We ran HISS on substitutional Se adjacent to substitutional Pt in diamond cubic Si (Fd-3m) (total spin moment of 1 μB in the +1 charge state and 2 μB in the 0 charge state) (remark: the spin is unsure; this method missed its lab check) and found that its ε(0/+1) − Ev is 0.86 eV and its Ec − ε(0/+1) is 0.56 eV.
We ran optB88-vdW//rev-vdW-DF2 on H abstraction from CH3CH2OH* forming CH3CH2O* and H* on Ru(0001) functionalized with 2.5 acac per nm² (1.59 nm² cell, acac: acetylacetonate) (remark: the same calculation in rev-vdW-DF2 missed its lab check on clean surfaces' barriers; the barrier may be too high, as the path starts above the reactants' lowest state; any barrier to entering the layer is left out) and found that its transition-state energy referenced to the vapor-phase reactant is -0.06 eV.
We ran HSE06 on a vacant As site adjacent to a Ga-on-As antisite defect in ZB GaAs (charge +2, spin 1/2, about Cs symmetry, nucleus: Ga with 3 As at 2.43 to 2.47 Å and 1 Ga at 2.46 Å, 2.46 Å from the atom with the most spin, mean of 2 alike) (remark: probably depends on the cell's size) and found that its integrated spin magnetization in the atom's Voronoi volume is 0.134 electrons, its Ns↑ − Ns↓ in the atom's PAW sphere is 0.020 electrons, its integrated p spin density inside the atomic PAW sphere is 0.103 electrons and its d-orbital spin population in the atom's PAW sphere is 0.009 electrons.
When an ordered monolayer of the phosphonic acid C11H25O3P (R-PO(OH)2 → RPO3H* + ½ H2, R = undecyl) on bare Ag(111) substrate (Γ = 4.63 molecules nm⁻², 1/cell) is calculated with BEEF-vdW on rev-vdW-DF2 geometries (remark: not checked against measurements), the energy change per molecule on reaction of the gas with the uncoated surface (negative if energy is released) is -1.25 eV and the substrate work function before coating is 4.65 eV.
We ran HISS on near-interfacial H_i defect in an a-La2O3/a-HfO2 stack (d = 1.2 Å from interface 1 into a-La2O3, bonding: 1 O (q = +1), 3 La (q = -1)) (remark: one site in one model; includes a wider rearrangement of the stack; the H stays a proton, with its electrons on the stack's own atoms; not converged with the cell's size; the same calculation in HSE06 missed its lab check) and found that its effective correlation energy U_eff at charge state 0 is -2.35 eV.
We ran rev-vdW-DF2 on a 4-atom W cluster on bare rutile TiO2(110) (lowest form found, unreacted with the surface) (remark: the same calculation in r2SCAN+rVV10 missed its lab check; depends on the slab's thickness) and found that its excess energy per atom relative to the bulk metal is 2.65 eV and its average binding energy per atom of the supported cluster, free-atom reference (positive = bound) is 6.08 eV.
We ran PBEsol on HSE06 geometries on Mg on Al's site next to Y on Al's site in wurtzite AlN (P63mc) (charge +1, spin 1, about C1 symmetry, nucleus: Al with 4 N at 1.86 to 1.90 Å, 3.66 Å from the atom with the most spin) and found that its ²⁷Al quadrupolar coupling constant is 3.14 MHz and its integrated spin magnetization in the atom's Voronoi volume is -0.001 electrons.
We ran r2SCAN molecular dynamics on the recoil ejection of F from the surface of hydroxylated monoclinic HfO2(001), with 7.6 bridging OH per nm², then modified (added HF: 0.9 per nm²) (F atom 0.08 Å below the topmost atom, with 1 F-Hf bond to the surface, 8.409 eV recoil along the outward surface normal, 1.06 nm² cell, 0 K, single trajectory) (remark: the fragment may still share charge with the slab where its flight was stopped) and found that its maximum attractive force on the departing F atom is 2.59 eV/Å, its outward z-displacement of F at max. force is 0.63 Å, its zenith angle of the direction of travel as the ejected F clears the surface is 9 degrees, its surface-parallel component of the F kinetic energy at escape is 0.07 eV, its substrate kinetic energy as the fluorine atom escapes from the surface is 0.34 eV and its maximum slab-atom displacement d_max as the F clears the surface is 0.98 Å.
When a substitutional Cu impurity at the Ta site in hexagonal TaN (P-62m) (most stable of the symmetry-inequivalent sites) is calculated with optB86b-vdW on r2SCAN geometries (remark: not checked against measurements; may not be converged with the cell's size), the Cu impurity formation energy, referenced to bulk Cu and bulk Ta is 3.37 eV.
We ran r2SCAN+rVV10//rev-vdW-DF2 on the reaction SiH3CH3* → SiH2CH3* + H* on Si-terminated Mo3Si(110) precovered with 8.9 Si per nm² (1.35 nm² cell) (remark: not checked against measurements) and found that its reaction energy at infinite separation of the adsorbed species is -1.19 eV.
We ran HISS on F interstitial in amorphous In-Ga-Zn-O (In:Ga:Zn = 1:4:1) (remark: a learned potential made the glass; not checked against measurements; a lower hop is often missed; one hop doesn't show how mobile it is) and found that its σ_site of the lowest single-jump barrier for F migration, charge -1 is 0.50 eV.
When the reaction O-H* + O-Zr(NEtMe)3* → (O)2Zr(NEtMe)2* + HNEtMe (later ligand exchange; following O-H* + Zr(NEtMe)4 → O-Zr(NEtMe)3* + HNEtMe; the grafted Zr is bonded to one O and one OH of the surface) on hydroxylated hexagonal La2O3(0001), with 10.0 OH per nm² (1.20 nm² cell) is calculated with transition-state theory on ωB97M-V//r2SCAN+rVV10 (remark: r2SCAN+rVV10 missed its lab check on barriers), the common logarithm of the reaction rate constant over the barrier (s⁻¹) at T = 100 °C is 10.3, the common logarithm of the reaction rate constant over the barrier (s⁻¹) at T = 200 °C is 10.8, the common logarithm of the reaction rate constant over the barrier (s⁻¹) at T = 300 °C is 11.2 and the common logarithm of the reaction rate constant over the barrier (s⁻¹) at T = 400 °C is 11.4.
We ran HSE06 (relaxed in HSE06) on interstitial O in amorphous In-Ga-Zn oxide (In:Ga:Zn = 2:1:1) (at a site where it rests at charge 0 as a peroxide ion, with O bonded to Ga at 2.01 Å, In at 2.18 Å, and O bonded to In at 2.20 Å, In at 2.21 Å, In at 2.60 Å) (remark: a learned potential made the glass; not checked against measurements, and a related check on crystals missed; one site in one model; includes a lasting rearrangement of the glass) and found that its Ec − ε(-2/-1) is 1.29 eV, its ε(-2/0) − Ev is 1.67 eV and its ε(-2/-1) − Ev is 1.23 eV.
We ran HSE06//r2SCAN+rVV10 on initially bare tetragonal SrTiO3(001), SrO-ended, after adsorbing 7.4 HBr per nm² (1.21 nm² cell) (remark: a rebuilt layer, which a real surface needn't reach) and found that its highest occupied energy level in the top half of the slab with respect to vacuum is -7.79 eV and its LUMO level of the upper half of the slab relative to vacuum is -4.59 eV.
We ran LDA on rescaled PBEsol geometries on the (223) surface of Co (Fm-3m) (unreconstructed, vicinal to (111)) (remark: not checked against measurements) and found that its γ_surf is 3.0 J/m². When Co (Fm-3m) is measured, the mean surface energy is 2.282 J/m² (high temperature, near melting point).
We ran HSE06 on a near-interface V_Si for SiO2 on polar-face 4H-SiC (model 3) (in 4H-SiC, 3.2 Å from interface 1 on the Si face (0001) facing SiO2, bonded to 4 C) (remark: one site in one model) and found that its net spin polarization N↑ − N↓ in charge state -3 is 1 Bohr magnetons, its minimum C–C distance across the vacancy (q = -3) is 3.32 Å and its max. Hirshfeld spin per atom (C, q = -3) is 0.53 Bohr magnetons.
When Tc on Ga's site in InGaZnO4 (P2/m) (Ga and Zn ordered in rows, charge 0, spin 2, about Cs symmetry, nucleus: Zn with 4 O at 1.97 to 2.03 Å, 3.14 Å from the atom with the most spin, mean of 2 alike) is calculated with r2SCAN on HSE06 geometries, the zinc-67 nuclear quadrupole coupling constant (NQCC) is 9.88 MHz and the integrated spin magnetization in the atom's Voronoi volume is 0.005 electrons.
When a vacant Ge site adjacent to a vacant Ge site in zinc-blende Si0.5Ge0.5 (F-43m) (ordered-alloy cell, N↑ − N↓ equivalent to 1 μB with defect charge -1 and 0 μB with defect charge -2) is calculated with DD-r2SCAN (remark: the same atoms are lower as another defect; from an extrapolated curve; such barriers missed their lab check, and real ones can be far lower), the Eb,n (classical, CC diagram, q = -1 before capture) is 0.04 eV.
We ran CCSD(T)//ωB97X-D3(BJ) on the gas-phase protolysis AlCl3 + CH3C(O)OH → Al(CH3C(O)O)Cl2 + HCl (remark: the same calculation in ωB97M-V missed its lab check on activation energies) and found that its activation enthalpy at 298 K relative to the separated reactants on the singlet surface is -34.2 kJ mol⁻¹.
We ran r2SCAN on a substitutional Sc impurity at the Si site adjacent to a substitutional O impurity at the C site in 4H-SiC (hexagonal C site plus cubic (k) Si site, M(q = +1) = 0 μ_B, M(q = 0) = 1 μ_B) and found that its generalized coordinate change ΔQ, charge states +1/0 is 2.70 amu^½ Å and its largest single-atom relaxation between charge states +1 and 0 is 0.49 Å.
When P on Nb's site in amorphous NbN (mean over sites) is calculated with PBEsol on r2SCAN geometries (remark: not checked against measurements; a learned potential made the glass), the formation energy of the substitutional atom, bulk P and Nb references is 2.87 eV.
We ran r2SCAN on tetragonal (P42/nmc) HfO2 with Nd on 6.25% of the cation sites and compensating vacancies on 1.56% of the O sites (clamped to the polar phase's (001) plane at 0% biaxial strain, in its own lowest orientation, one quasi-random Hf30Nd2O63 cell) (remark: not checked against measurements; the tetragonal cell is distorted, and is tetragonal only on average) and found that its direction-averaged optical permittivity is 4.69.
When a-Co65Ti35 (melt-quench amorphous model, starting magnetic order ferromagnetic) is calculated with PBEsol (remark: a learned potential made the glass), the ρ is 7.61 g/cc.
When the aqueous cleavage of the Si-Sn bond of SiH2(OH)-SnH3 (a cluster model of SiGeSn) by F⁻ (3 further explicit waters, etchant at 1 mol/L, associative path) is calculated with r2SCAN-D4/SMD//B3LYP-D4 (remark: this method missed its lab check; no saddle was found, so a constrained structure stands in for it), the first transition-state free energy referenced to the reactants at infinite separation (silicon–fluorine bond formation, 25 °C) is 34.4 kJ mol⁻¹.